First-principles data

According to HSE06 hybrid DFT, MnCaF6 (space group Fm-3m) has a computed largest energy gap near the Fermi level of 5.393 eV, a computed gap between the highest occupied and lowest unoccupied levels of 5.393 eV and a highest spin moment of any atom of 2.860 μ_B.
According to r2SCAN meta-GGA, Pb2Ga2Au5 (space group C2/m) has a ΔHf of -0.13 eV per atom.
According to DFT (PBEsol), HfFeRhAl (space group F-43m) (remark: without LO-TO splitting) has an ω_max(Γ) of 295 cm⁻¹.
At the OFR2 level, W3TaS2Se6 (space group Pm) shows a density of states within about 0.4 eV of the Fermi energy of 0.263 states/eV per atom.
According to HSE06 hybrid DFT, Bi on the Y site in ZnYCsTe3 (space group Cmcm) (sublattice concentration 1/6) has a computed largest energy gap near the Fermi level of 2.213 eV and a computed gap between the highest occupied and lowest unoccupied levels of 2.213 eV.
According to DFT (PBEsol), pyrite-type CdSe2 (remark: doubtful) has an average high-frequency dielectric constant of 12.15 and a zero-frequency electronic refractive index (directional average) of 3.485.
According to optPBE-vdW, Pt2BaP (space group I41/amd) has a density of states within about 0.4 eV of the Fermi energy of 0.375 states/eV per atom.
At the r2SCAN meta-GGA level, the (010) surface of WVO4 (space group Pmn21) (9.4 Å film) shows a density of states within about 0.2 eV of the Fermi energy of 0.399 states/eV per atom, a DOS spin polarization near EF of 79.10 % and a highest spin moment of any atom of 1.542 μ_B.
At the r²SCAN+rVV10 level, Sb on the Ca site in Lu2CaO4 (space group Cmcm) (sublattice concentration 1/4) shows a total spin moment per cell of 1 μ_B and a highest spin moment of any atom of 0.114 μ_B.
At the DFT (PBEsol) level, a neutral missing Pt atom (next to 4 Nb and 8 Pt) in Pd2Pt5Nb (space group I4/mmm) (cell size N_atoms = 32) shows a density of states within about 0.4 eV of the Fermi energy of 0.782 states/eV per atom.
According to HSE06 hybrid DFT, SnCdGe2O7 (space group Imma) has a computed largest energy gap near the Fermi level of 2.548 eV and a computed gap between the highest occupied and lowest unoccupied levels of 2.548 eV.
According to DFT (PBEsol), a neutral vanadium antisite on the Cr site in Mn3Cr2V4 (space group P-3m1) (36-atom host supercell, chemical potentials taken from the elemental phases) has a defect formation enthalpy ΔHf of -0.09 eV.
According to TM, a neutral missing Cs atom in RbCsS2 (space group Imm2) (32-atom host supercell, chemical potentials taken from the elemental phases) (remark: doubtful: it includes the strain energy of another functional's geometry) has a defect formation enthalpy ΔHf of 2.92 eV.
At the r2SCAN meta-GGA level, F on the B site in Pd6Ba2BAs (space group R-3m) (sublattice concentration 1/4) shows a unit cell dimension a of 6.127 Å, a unit-cell edge length c of 18.11 Å, a mean dopant–neighbour distance over the 6 closest atoms of 2.667 Å and an atomic volume change ΔΩ/Ω0 of 0.140 %.
According to DD-RSH-CAM, a neutral missing Cl atom (next to 2 Cl) in AgRb2Cl7 (space group C2/m) (cell size N_atoms = 40) (remark: doubtful) has a computed largest energy gap near the Fermi level of 1.239 eV and a computed gap between the highest occupied and lowest unoccupied levels of 1.239 eV.
At the AM05+U level, Gd on the Bi site in bismuth oxyselenide (space group I4/mmm) (sublattice concentration 1/10) shows a total spin moment per cell of 7 μ_B and a highest spin moment of any atom of 6.874 μ_B.
According to MACE-MPA-0 (machine-learned potential), Al3Sb2As (space group Cmcm) has a ΔHf of -0.05 eV per atom.
According to DFT (PBEsol), a (010) film of Ba3Cu2O5 (about 8 Å thick (on the ordered crystal's own axes), with Sr for the outermost Ba) has an ionization energy of 3.42 eV.
According to HSE06 hybrid DFT, the (10-11) surface of MnGe (space group P6/mmm) (10.8 Å film) (remark: doubtful: it includes the strain energy of another functional's geometry) has a surface energy per unit area of 0.97 J/m2.
At the DFT (PBEsol) level, the (100) surface of Sn2Si3C2Ge3 (space group I-4m2) (7.5 Å film) shows an average nearest-neighbor distance of 2.229 Å, a z_max − z_min of the slab's atomic positions of 8.832 Å and a minimum atomic pair distance r_min of 1.856 Å.
At the TASK level, Rh on the Ta site in ferroelectric lithium metatantalate (sublattice concentration 1/8) shows a total spin moment per cell of 2 μ_B and a highest spin moment of any atom of 1.084 μ_B.
According to r2SCAN meta-GGA, Bi substituting for Pb in MgPbF6 (space group R-3) (1 in 4) has a unit cell dimension a of 5.197 Å, a unit-cell edge length c of 14.23 Å, a mean dopant–neighbour distance over the 6 closest atoms of 2.132 Å and an atomic volume change ΔΩ/Ω0 of 0.937 %.
According to MEAM (force field), the (010) surface of Co2Mn (space group Cmcm) (film thickness 19.0 Å) has a surface energy per unit area of 1.73 J/m2.
According to DFT (PBEsol), lutetium digermanate (space group C2/m) (remark: doubtful) has a hole effective mass (harmonic mean over directions) of 2.652 m₀.